DFT results

When monoclinic AmKGeS4 (space group P2_1) is calculated with r²SCAN+rVV10, the quadrupole coupling size (Ge) is 12.7 MHz and the highest NQR line (Ge) is 2.04 MHz.
When tetragonal Ga11ZnZrHf3 (space group P4mm) is calculated with r2SCAN, the colour CIELAB (L*) is 82, the colour CIELAB (a*) is -1, the colour CIELAB (b*) is -1 and the colour CIELAB (C*) is 1.
We ran r2SCAN on tetragonal Mn3Nb2Zr (space group P4/mmm) and found that its site moments (Zr) is -0.66 μB and its site moments (Nb) is -1.02 μB.
We ran HSE06 on rhombohedral FeFrF6 (space group R-3m) and found that its computed least direct gap is 4.05 eV and its computed band gap with spin-orbit coupling is 3.94 eV.
We ran r²SCAN+rVV10 on rhombohedral AlSiS (space group R-3m) and found that its mean Bader basin volume (Al) is 6.7 Å³, its mean Bader basin volume (Si) is 23.6 Å³ and its mean Bader basin volume (S) is 33.9 Å³.
When orthorhombic SnLiNaBr4 (space group Imma) is calculated with r²SCAN+rVV10, the volume is 29.4 Å³ per atom.
When Zr2V2C3 (space group C2/m) is calculated with r2SCAN, the mean Bader charge (Zr) is 1.75 e, the mean Bader charge (V) is 1.22 e and the mean Bader charge (C) is -1.98 e.
We ran r2SCAN on rhombohedral ErLiSe2 (space group R-3m) and found that its bulk over shear modulus is 1.60, its longitudinal sound speed is 3.71 km/s, its transverse sound speed is 2.17 km/s, its mean sound speed is 2.40 km/s, its Debye temperature is 253 K and its minimum lattice thermal conductivity is 0.56 W/(m K).
When triclinic V2CaO4 (space group P1) is calculated with r²SCAN+U, the effective density of valence states at 300 K is 1.9e+20 per cm³, the distance to the next valence band of its spin is 0.06 eV and the distance to the valence top of the other spin is 0.20 eV.
When cubic Ga2Ni6Pr3 (space group Im-3m) is calculated with r2SCAN, the net moment without 4f moments is 0.49 μB per formula unit, the magnetisation without 4f moments is 0.031 T and the spin polarisation at Fermi level percent without 4f moments is 13.
We ran r2SCAN on Ru2NbGa (space group P4/mmm) and found that its quadrupole coupling size (Nb) is 38.5 MHz, its highest NQR line (Nb) is 6.42 MHz, its field gradient Vzz (Ga) is -3.81 ×10²¹ V/m², its field gradient's asymmetry (Ga) is 0.00, its quadrupole coupling size (Ga) is 15.8 MHz and its highest NQR line (Ga) is 7.88 MHz.
When NaCaPuCl6 (space group P-31c) is calculated with r²SCAN+U, the magnetic moment is 0.56 μB per atom.